{"compound": "reaction of H3O⁺(aq) with the Sc2O3 model cluster ScF2(H2O)-OSc(OH)2(H2O) that hydrolyzes the Sc–O bond", "system": "3 further explicit waters, etchant at 1 mol/L, hydrolysis", "method": "LC-ωPBE-D3(BJ)/SMD//B3LYP-D4", "remark": "this method missed its lab check; the change with temperature is unreliable; the metal has fewer neighbors than in many solids, so may react far more easily than its film; the metal may hold too few waters; ωB97M-V's barriers on metals are below measured ones; forms with a further bridge, which can be much lower, were left out", "log10 of the Eyring rate constant per bond (s⁻¹) at 80 °C and 1 M etchant": 5.7, "log10 of the Eyring rate constant per bond (s⁻¹) at 160 °C and 1 M etchant": 7.0}
{"compound": "the aqueous cleavage of the Ge-Si bond of GeH2(SiH3)-SiH3 (a cluster model of SiGe) by water", "system": "4 further explicit waters, in pure water, direct path with no adduct", "method": "LC-ωPBE-D3(BJ)/SMD//B3LYP-D4", "remark": "this method missed its lab check; the change with temperature is unreliable; a structure keeps a stray imaginary mode; ωB97M-V's barriers for Ge and SiGe are far above those from measured etch rates", "log10 of the reaction rate per bond in 1/s from the Eyring equation for pure water at 80 °C": -19.2, "log10 of the reaction rate per bond in 1/s from the Eyring equation for pure water at 160 °C": -14.6}
{"compound": "In–P bond cleavage in In(OH)2(H2O)-PH2 (a cluster model of InP) by HF in aqueous solution", "system": "2 further explicit waters, etchant at 1 mol/L, a path on which the metal first binds the new group", "method": "ωB97M-V/C-PCM//B3LYP-D4", "remark": "this method missed its lab check; the change with temperature is unreliable; the metal has fewer neighbors than in many solids, so may react far more easily than its film; the metal may hold too few waters; ωB97M-V's barriers on metals are below measured ones", "log10 of the Eyring rate constant per bond (s⁻¹) at 80 °C and 1 M etchant": -1.7}
{"compound": "reaction of H3O⁺(aq) with the SiCN model cluster Si(OH)3-N(CH3)SiH3 that hydrolyzes the Si–N bond", "system": "3 further explicit waters, etchant at 1 mol/L, associative path", "method": "r²SCAN-D4/SMD//B3LYP-D4", "remark": "this method missed its lab check; the change with temperature is unreliable; ωB97M-V's Si-N barriers are far below those from measured etch rates", "log10 of the Eyring rate constant per bond (s⁻¹) at 80 °C and 1 M etchant": 6.6, "log10 of the Eyring rate constant per bond (s⁻¹) at 160 °C and 1 M etchant": 5.9}
{"compound": "Ge-O bond-breaking step in wet etching of SiGe (modeled by the GeH2(SiH3)-OH cluster) by liquid water", "system": "3 further explicit waters, in pure water, associative path", "method": "PBE0-D3(BJ)/SMD//B3LYP-D4", "remark": "this method missed its lab check; the change with temperature is unreliable", "log10 of the reaction rate per bond in 1/s from the Eyring equation for pure water at 80 °C": -3.0, "log10 of the reaction rate per bond in 1/s from the Eyring equation for pure water at 160 °C": -1.4}
{"compound": "aqueous ClO⁻ oxidation of the corner SiF-Si bond on an H-terminated Si10 cage representing Si(111)", "system": "3 further explicit waters, etchant at 1 mol/L, multistep oxidation", "method": "ωB97M-V/C-PCM//B3LYP-D4", "remark": "this method missed its lab check; the change with temperature is unreliable; the vibrations don't confirm a saddle; only the oxidant's O transfer was searched, and its Cl transfer may be much faster", "log10 of the Eyring rate constant per bond (s⁻¹) at 80 °C and 1 M etchant": 5.2}
{"compound": "the aqueous cleavage of the Si-O bond of Si(OH)2F-OSiH3 (a cluster model of SiO2) by HF2⁻", "system": "6 further explicit waters, etchant at 1 mol/L, associative path", "method": "r²SCAN-D4/SMD//B3LYP-D4", "remark": "this method missed its lab check; the change with temperature is unreliable", "log10 of the Eyring rate constant per bond (s⁻¹) at 80 °C and 1 M etchant": 6.8}
{"compound": "Sn–O bond cleavage in SnF3-OSn(OH)3 (a cluster model of SnO2) by F⁻ in aqueous solution", "system": "3 further explicit waters, etchant at 1 mol/L, a path on which the metal first binds the new group", "method": "ωB97M-V/C-PCM//B3LYP-D4", "remark": "this method missed its lab check; the change with temperature is unreliable; rough, as its top isn't a saddle; the metal has fewer neighbors than in many solids, so may react far more easily than its film; the metal may hold too few waters; ωB97M-V's barriers on metals are below measured ones; forms with a further bridge, which can be much lower, were left out", "log10 of the Eyring rate constant per bond (s⁻¹) at 80 °C and 1 M etchant": -0.2}
{"compound": "aqueous Si–N cleavage in a silicon nitride cluster model (ring Si(OH)2NH(SiH2NH), site Si(OH)2-NH, etchant HF)", "system": "3 further explicit waters, etchant at 1 mol/L, direct path with no adduct", "method": "PBE0-D3(BJ)/SMD//B3LYP-D4", "remark": "this method missed its lab check; the change with temperature is unreliable; ωB97M-V's Si-N barriers are far below those from measured etch rates", "log10 of the Eyring rate constant per bond (s⁻¹) at 80 °C and 1 M etchant": 7.3}
{"compound": "the aqueous cleavage of the Ge-Ge bond of GeH-Ge at a corner of a ten-atom cage cut from germanium and capped with H, as on a (111) face (a cluster model of germanium) by HF2⁻", "system": "3 further explicit waters, etchant at 1 mol/L, direct path with no adduct", "method": "LC-ωPBE-D3(BJ)/SMD//B3LYP-D4", "remark": "this method missed its lab check; the change with temperature is unreliable; rough, as its top isn't a saddle; ωB97M-V's barriers for Ge and SiGe are far above those from measured etch rates", "log10 of the Eyring rate constant per bond (s⁻¹) at 80 °C and 1 M etchant": -15.3}
{"compound": "reaction in which H2SO5 in water oxidizes the germanium–silicon bond of the SiGe model cluster GeH2(OH)-SiH3", "system": "3 further explicit waters, etchant at 1 mol/L, its parts already together, multistep oxidation", "method": "ωB97M-V/C-PCM//B3LYP-D4", "remark": "this method missed its lab check; the change with temperature is unreliable; ωB97M-V's barriers for Ge and SiGe are far above those from measured etch rates", "base-10 logarithm of the per-bond Eyring rate in s⁻¹ at 80 °C and a pre-associated etchant concentration of 1 mol L⁻¹": -0.9, "base-10 logarithm of the per-bond Eyring rate in s⁻¹ at 130 °C and a pre-associated etchant concentration of 1 mol L⁻¹": -0.4}
{"compound": "Ti–O bond cleavage in TiF3-OTi(OH)3 (a cluster model of TiO2) by H3PO4 in aqueous solution", "system": "3 further explicit waters, etchant at 1 mol/L, a path on which the metal first binds the new group", "method": "ωB97M-V/C-PCM//B3LYP-D4", "remark": "this method missed its lab check; the change with temperature is unreliable; the metal has fewer neighbors than in many solids, so may react far more easily than its film; the metal may hold too few waters; ωB97M-V's barriers on metals are below measured ones; forms with a further bridge, which can be much lower, were left out", "log10 of the Eyring rate constant per bond (s⁻¹) at 80 °C and 1 M etchant": 5.0, "log10 of the Eyring rate constant per bond (s⁻¹) at 160 °C and 1 M etchant": 6.3}
{"compound": "Si(OH)3-OH + H2O (H2SO4-assisted) in water, Si-O bond cleavage", "system": "3 further explicit waters, etchant at 1 mol/L, its parts already together, associative path", "method": "ωB97M-V/C-PCM//B3LYP-D4", "remark": "this method missed its lab check; the change with temperature is unreliable", "base-10 logarithm of the per-bond Eyring rate in s⁻¹ at 80 °C and a pre-associated etchant concentration of 1 mol L⁻¹": 2.9, "base-10 logarithm of the per-bond Eyring rate in s⁻¹ at 160 °C and a pre-associated etchant concentration of 1 mol L⁻¹": 3.0}
{"compound": "the aqueous cleavage of the Si-O bond of Si(OSiH3)F2-OSiH3 (a cluster model of SiO2) by H3PO4", "system": "4 further explicit waters, etchant at 1 mol/L, associative path", "method": "r²SCAN-D4/SMD//B3LYP-D4", "remark": "this method missed its lab check; the change with temperature is unreliable", "log10 of the Eyring rate constant per bond (s⁻¹) at 80 °C and 1 M etchant": 3.4, "log10 of the Eyring rate constant per bond (s⁻¹) at 160 °C and 1 M etchant": 3.2}
{"compound": "O–O-preserving pathway for Ge–N cleavage by H2O2(aq) in a GeF3-NHGe(OH)3 cluster representing the oxidized surface of germanium nitride", "system": "3 further explicit waters, etchant at 1 mol/L, associative path", "method": "PBE0-D3(BJ)/SMD//B3LYP-D4", "remark": "this method missed its lab check; the change with temperature is unreliable; rough, as its top isn't a saddle", "log10 of the Eyring rate constant per bond (s⁻¹) at 80 °C and 1 M etchant": 5.3}
{"compound": "reaction of H3O⁺(aq) with the GeO2 model cluster Ge(OH)3-OGe(OH)3 that hydrolyzes the Ge–O bond", "system": "1 further explicit water, etchant at 1 mol/L, associative path", "method": "ωB97M-V/C-PCM//B3LYP-D4", "remark": "this method missed its lab check; the change with temperature is unreliable; with so few waters the barrier may be far off", "log10 of the Eyring rate constant per bond (s⁻¹) at 80 °C and 1 M etchant": 4.2, "log10 of the Eyring rate constant per bond (s⁻¹) at 160 °C and 1 M etchant": 4.2}
{"compound": "Si–N bond cleavage in Si(OH)3-NHSiH3 (silicon nitride cluster model) via acid hydrolysis with aqueous H3O⁺", "system": "2 further explicit waters, etchant at 1 mol/L, associative path", "method": "LC-ωPBE-D3(BJ)/SMD//B3LYP-D4", "remark": "this method missed its lab check; the change with temperature is unreliable; ωB97M-V's Si-N barriers are far below those from measured etch rates", "log10 of the Eyring rate constant per bond (s⁻¹) at 80 °C and 1 M etchant": 5.8, "log10 of the Eyring rate constant per bond (s⁻¹) at 160 °C and 1 M etchant": 5.4}
{"compound": "reaction of H3O⁺(aq) with the InP model cluster In(OH)2(H2O)-PH2 that hydrolyzes the In–P bond", "system": "6 further explicit waters, etchant at 1 mol/L, hydrolysis", "method": "ωB97M-V/C-PCM//B3LYP-D4", "remark": "this method missed its lab check; the change with temperature is unreliable; the metal has fewer neighbors than in many solids, so may react far more easily than its film; the metal may hold too few waters; ωB97M-V's barriers on metals are below measured ones", "log10 of the Eyring rate constant per bond (s⁻¹) at 80 °C and 1 M etchant": -1.3, "log10 of the Eyring rate constant per bond (s⁻¹) at 160 °C and 1 M etchant": 1.2}
{"compound": "Hf–O bond cleavage in the hafnium silicate cluster model Hf(OSiH3)2(OH)–OSiH3 by aqueous H2O2 with the reagent's O–O bond left intact", "system": "3 further explicit waters, etchant at 1 mol/L, a path on which the metal first binds the new group", "method": "PBE0-D3(BJ)/SMD//B3LYP-D4", "remark": "this method missed its lab check; the change with temperature is unreliable; the metal has fewer neighbors than in many solids, so may react far more easily than its film; the metal may hold too few waters; ωB97M-V's barriers on metals are below measured ones; forms with a further bridge, which can be much lower, were left out", "log10 of the Eyring rate constant per bond (s⁻¹) at 80 °C and 1 M etchant": 5.1}
{"compound": "Si–Ge oxidation reaction between HO2⁻ and the Si(OH)3–Ge(SiH3)3 molecular cluster model of SiGe in aqueous solution", "system": "3 further explicit waters, etchant at 1 mol/L, multistep oxidation", "method": "r²SCAN-D4/SMD//B3LYP-D4", "remark": "this method missed its lab check; the change with temperature is unreliable; another path, with a much lower barrier, may be taken instead; ωB97M-V's barriers for Ge and SiGe are far above those from measured etch rates", "log10 of the Eyring rate constant per bond (s⁻¹) at 80 °C and 1 M etchant": 8.3}
{"compound": "wet-etch cleavage of the Si-C bond of SiF3-CF3 by HF in water (cluster stand-in for an as-deposited or plasma-exposed low-k film)", "system": "3 further explicit waters, etchant at 1 mol/L, associative path", "method": "PBE0-D3(BJ)/SMD//B3LYP-D4", "remark": "this method missed its lab check; the change with temperature is unreliable", "log10 of the Eyring rate constant per bond (s⁻¹) at 80 °C and 1 M etchant": -5.0}
{"compound": "aqueous-phase Ge–F scission of Ge(OH)3-F by HF", "system": "3 further explicit waters, etchant at 1 mol/L, associative path", "method": "ωB97M-V/C-PCM//B3LYP-D4", "remark": "this method missed its lab check; the change with temperature is unreliable", "log10 of the Eyring rate constant per bond (s⁻¹) at 80 °C and 1 M etchant": 7.5}
{"compound": "the aqueous cleavage of the B-O bond of B(OH)2-OSi(OH)3 (a cluster model of borosilicate glass) by OH⁻", "system": "4 further explicit waters, etchant at 1 mol/L, associative path", "method": "r²SCAN-D4/SMD//B3LYP-D4", "remark": "this method missed its lab check; the change with temperature is unreliable", "log10 of the Eyring rate constant per bond (s⁻¹) at 80 °C and 1 M etchant": 7.1}
{"compound": "wet-etch step in which aqueous H3O⁺ breaks the Si-Br bond of Si(SiH3)3-Br (a model cluster for silicon previously etched with a halogen) by acid hydrolysis", "system": "3 further explicit waters, etchant at 1 mol/L, associative path", "method": "LC-ωPBE-D3(BJ)/SMD//B3LYP-D4", "remark": "this method missed its lab check; the change with temperature is unreliable; rough, as its top isn't a saddle; probably too high, as the hydronium must stay beside the bond", "log10 of the Eyring rate constant per bond (s⁻¹) at 80 °C and 1 M etchant": -1.8, "log10 of the Eyring rate constant per bond (s⁻¹) at 160 °C and 1 M etchant": -1.0}